Computed values

Within optB88-vdW, a two-dimensional (2D) nanosheet of Ti2CO2 in I-4m2, tetragonal (2-layer slab) is found to have a calculated band gap of 1.06 eV.
Within DFT (PBE), KAgLi2Ta2Nb2O12 in R3, rhombohedral is found to have an effective mass of electrons of 2.70 m0.
Within PBE+D3(BJ), NbMo3S3Se5 in Pm, monoclinic (remark: doubtful) is found to have a density of states within about 0.4 eV of the Fermi energy of 0.264 states/eV per atom.
Sn2Pt2SbS7 in P3m1, trigonal (widely separated impurity pair) was studied in r2SCAN+D3(BJ) (remark: doubtful), where its E(pair) − E(isolated defects) equals 0.984 eV.
Within DFT-LDA, a (110) slab of BSbO4 in I4_1/amd, tetragonal (6.7 Å thick layer) is found to have an EA of 6.86 eV.
Within vdW-DF-C09, the (11-20) surface of AuCrO2 in R-3m (4.6 Å film) is found to have a highest spin moment of any atom of 2.928 μ_B.
A (110) slab of zinc-blende GaBi (11.2 Å thick layer) was studied in revPBE, where its calculated band gap equals 0.00 eV.
Within DFT-LDA, the Ti-Ta-W compound TiTaW2 in P-3m1, trigonal is found to have a density of states within about 0.4 eV of the Fermi energy of 1.022 states/eV per atom.